Simulation summary

Crystal & Symmetry & System & Method & Remark & Result \\
\hline
Ga7P3As3Sb & R3m & - & GFN1-xTB (tight binding) & - & volume 24.0 Å³/atom \\
Li$_{2}$TlPO$_{4}$ & I-42m & - & HSE06 & - & volume 12.6 Å³/atom \\
Sc3Li2Zn & P4/mmm & - & MACE-MPA-0 (machine-learned potential) & - & bulk elastic modulus 40 GPa \\
ScZrSi$_{2}$Bi$_{2}$ & P4mm & - & r²SCAN & - & volume 21.8 Å³/atom \\
Mg2Al5In & C222 & - & PET-OMat-S (machine-learned potential) & - & ΔH$_{f}$ 0.04 eV/atom \\
MgZr$_{2}$Au$_{3}$ & P4/mmm & - & LDA & - & DOS within ~0.2 eV of E$_{F}$ 0.684 states/eV per atom \\
Co2Fe3 & C2/m & +2.4% biaxial strain in the (001) plane, other dimensions held & LDA & - & DOS within ~0.2 eV of E$_{F}$ 0.754 states/eV per atom; near-E$_{F}$ spin polarization -59.38 %; max. atomic spin moment m$_{s}$ 2.737 μB \\
barium disilicide & P6/mmm & uniaxial [11-20] strain of -0.5% & PBEsol & - & lowest zone-center optical phonon frequency (negative if imaginary) -81.96 1/cm \\
Pt$_{8}$B$_{3}$C & P4/mmm & - & r²SCAN & - & ΔH$_{f}$ 0.17 eV/atom \\
Al$_{6}$P$_{5}$As & P3m1 & under 0.5 GPa pressure & PBEsol & - & calculated minimum direct band gap 2.112 eV \\
NiGaAl & F-43m & - & PBEsol & without LO-TO splitting & ω$_{max}$(Γ) 290 1/cm \\
ordered Sc$_{0.8}$Ga$_{0.2}$N & Immm & - & SevenNet-0 (machine-learned potential) & without LO-TO splitting & ω$_{max}$(Γ) 667 1/cm \\
MgAg2GeS4 & I-4 & - & PET-MAD-S 1.6 (machine-learned potential) & - & bulk elastic modulus 55 GPa \\
AlB$_{4}$N$_{5}$ & Imm2 & - & PBEsol & - & isotropic aggregate V$_{S}$ 8.754 km s⁻¹; Debye temperature from elastic wave velocities 1524 K \\
Mg4TeO7 & R3 & - & rMS-RPBEl & doubtful: the cell and its end members may not have kept one structure & ΔE$_{mix}$ vs. Pa-3 MgO$_{2}$ and Pa-3 MgTe$_{2}$ 233.9 meV/atom \\
HfIn$_{3}$N$_{4}$ & Pm-3m & - & MACE-MPA-0 (machine-learned potential) & without LO-TO splitting & ω$_{max}$(Γ) 400 1/cm \\